Simulation summary

[DFT-r2SCAN] PoSe (space group P4/mmm) (remark: doubtful: the cell and its end members may not have kept one structure): energy of mixing from Po and Se in the Pm-3m structure = -56.32 meV/atom